Computed values

formula  case  method  remark  result
a free-standing (100) film of 6 cation layers cut from non-polar orthorhombic (Pbcn) ZrO2  indexed on a 5.0 × 5.6 × 5.2 Å cell, with 1 HF taken up on each face per 29 Å² cell  HSE06 on r2SCAN+rVV10 geometries  not checked against measurements; the Pbcn crystal isn't quite a minimum  surface energy (mean of both faces, relative to the crystal and free HF at 0 K) 0.57 J/m2; energy relative to the bulk monoclinic (P21/c) phase and free HF at 0 K 283.5 meV per cation
freestanding (001)-oriented HfO2 thin film 2 cation layers thick, cut from the ferroelectric orthorhombic Pca2_1 phase  P ∥ c, OH⁻(ads) on the P+ face and H⁺(ads) on the P− face, 1 of each per 26 Å² cell  HSE06 on r2SCAN+rVV10 geometries  not checked against measurements; it may have no barrier to the lower form; only metastable  surface energy (mean of both faces, relative to the crystal and free H2O at 0 K) 1.14 J/m2; energy relative to the bulk monoclinic (P21/c) phase and free H2O at 0 K 1007.0 meV per cation